First-principles data

## amorphous Ta3N5, reaction Ta-N + HF → Ta-F + H-N of one molecule with one Ta-N bond, at one 2.11 Å bond picked for a low transition state, with the attacked Ta bonded to 7 N, and the leaving N to 3 Ta at angles of 91° and 138° to the bond
r2SCAN+rVV10 results
remark: this method missed its lab check on reaction energies; a learned potential made the glass; other bonds change too; the search is unsure in glasses with a metal; the molecule splits at another bond first; the attacked bond doesn't fully break
reaction energy ΔE referenced to the isolated molecule and the bare glass, negative if favorable: -0.93 eV

## amorphous Si3N4 with 4.3 NH2 and 4.3 NH per nm², (cyclopentadienyl)trimethoxohafnium adsorbed, 1.16 nm² cell
r2SCAN+rVV10 results
remark: one patch of a glass that a learned potential made; the slab has a lower form
supercell dipole moment change due to adsorption, positive when the positive end points to the vacuum: 0.04 e Å
vibrational zero-point term in the adsorption energy: 0.12 eV
ΔS_ads^harm at 250 °C, 1 bar: -282 J/(mol K)

## Si₃Ge (P-4m2) doped with phosphorus to 1.5×10²¹ atoms/cm³ (occupying 12.5% of the Ge sites), chemically ordered alloy, periodic neutral impurities, r2SCAN lattice of the undoped host, spin-orbit coupling neglected
DFT-r2SCAN results
remark: not checked against measurements; the sampled k-points may miss some valleys
Fermi energy E_F above the conduction-band minimum (CBM): 0.536 eV

## gaseous WCp2H2, name: bis(cyclopentadienyl)dihydridotungsten
ωB97X-D3(BJ) results
Hirshfeld partial charge on tungsten: 0.17 e
Hirshfeld charge per Cp ligand: 0.01 e
Hirshfeld charge per terminal H on the central W atom: -0.10 e

## isolated neutral Cr–Fe atom pair, lowest-energy electronic solution found, vs. two non-interacting atoms
scalar-relativistic ωB97M-V results
remark: not checked against measurements
V(r = 0.2 Å): 11440.8 eV
V(r = 0.25 Å): 6944.6 eV
V(r = 0.3 Å): 4443.8 eV
V(r = 0.35 Å): 2998.7 eV
V(r = 0.4 Å): 2119.8 eV
V(r = 0.45 Å): 1536.4 eV

## wurtzite ZnO with In on 4.17% of the cation sites and compensating vacancies on 2.08% of the cation sites, stress-free, one quasi-random Zn45In2O48 cell, single domain
DFT (LDA) results
remark: the same calculation in r2SCAN+rVV10 missed its lab check; the gap is narrow, which makes responses unsure
piezoelectric charge constant d33: 21.5 pm/V
piezoelectric charge constant d31: -8.6 pm/V
piezoelectric charge constant d15: -14.5 pm/V
thin-film piezoelectric coefficient d33,f along c, substrate-clamped: 11.25 pm/V

## hydrolysis of the Ge–Si bond in the SiGe cluster model GeH(SiH₃)₂-SiH₃ by H2O in aqueous solution, extra explicit H2O: 3, medium: pure water, mechanism: direct with no adduct, not the lowest path found
r2SCAN-D4/SMD//B3LYP-D4 results
remark: this method missed its lab check; rough, as a constrained structure stands in for a saddle; ωB97M-V's barriers for Ge and SiGe are far above those from measured etch rates
ΔG‡(25 °C, largest rise from reactants or any earlier minimum): 205.0 kJ mol⁻¹

## glassy InGaZnO₄, O atom (of a hydroxyl; neighbours Zn at 1.98 Å (which has 4 O), In at 2.20 Å (6 O), In at 2.46 Å (6 O); H at 0.980 Å; 0.98 Å from the defect) at interstitial H (charge +1; as a hydroxyl; nearest metals Zn at 2.4 Å, In at 2.7 Å, In at 2.9 Å, Zn at 2.9 Å and In at 2.9 Å), smeared by 1 eV, energy axis anchored to the peak position measured for ZnO
r2SCAN with a full core hole results
remark: not checked against measurements; a learned potential made the glass; includes a lasting rearrangement of the glass
maximum cross-section σ_max of the 1st of 2 O K-edge absorption peaks: 1.22 Mb
X-ray absorption cross-section σ at the 2nd of 2 O K-edge peaks: 1.09 Mb

## unsupported (110) nanosheet comprising 8 cationic layers of orthorhombic Pca21-ZrO₂, without surface passivation, polar axis along [001]
PBEsol on r2SCAN+rVV10 geometries results
remark: not checked against measurements
surface energy γ (mean of both faces): 1.53 J/m^2
energy above the bulk monoclinic (P21/c) polymorph: 495.0 meV per cation
bulk energy difference ΔE, parent phase minus monoclinic (P21/c) phase: 52.3 meV per cation
magnitude of the vacuum potential step across the slab: 0.00 eV

## rutile SnO₂, V_{O} center, q = 0
DFT-r2SCAN results
remark: the vacancy's electrons may be shared out unevenly
mean net Bader charge of 2 tin atoms located 2.0 Å from the center of the defect (algebraically lower of 2 site types there): 2.12 e
net Bader charge of one tin atom located 2.0 Å from the center of the defect, for the higher-valued of 2 kinds of site there: 2.22 e
O Bader charge (one atom, 2.6 Å from the defect center): -1.26 e
average net Bader charge of 8 oxygen atoms at a distance of 2.9 Å from the defect centre: -1.28 e
average net Bader charge of 2 oxygen atoms at a distance of 3.2 Å from the defect centre: -1.28 e
average net Bader charge of 2 oxygen atoms at a distance of 3.5 Å from the defect centre: -1.29 e

## a-InGaO (In:Ga = 1:5), Ga atom (bonded to 4 O; to 5 O without the defect; 2.48 Å from the defect) at interstitial H (charge -1; as H on metal; nearest metals Ga at 1.5 Å, Ga at 2.5 Å, In at 2.5 Å, Ga at 3.0 Å and Ga at 3.2 Å)
HSE06 on r2SCAN geometries results
remark: such values missed their lab check; a learned potential made the glass; usually not the lowest form at this charge; includes a lasting rearrangement of the glass
gallium-71 quadrupolar coupling C_Q: 16.4 MHz

## zirconium film strained to the in-plane lattice constant of bare TiN(100)
DFT-PBEsol results
remark: the same calculation in r2SCAN+rVV10 missed its lab check on wetting
wetting energy per atom for monolayer 1 (relative to unstrained bulk metal, negative if wetting is favorable): -0.07 eV
layer 2 addition energy per atom, relative to the equilibrium bulk metal: 0.08 eV
layer 3 addition energy per atom, relative to the equilibrium bulk metal: 0.00 eV
change in surface energy on adding the first monolayer, relative to the bulk metal: -0.13 J/m^2
−E_ads per atom for the first monolayer, relative to free atoms (positive = bound): 6.86 eV